Q: What does r2SCAN+rVV10 give for Rh(111)/orthorhombic perovskite-type LaScO₃(001)?
A: The film–substrate separation is 1.77 Å.

Task: estimate the r2SCAN+rVV10 result for Au(111)/fluorite-type BaF₂(110).
Answer: film–substrate separation 2.98 Å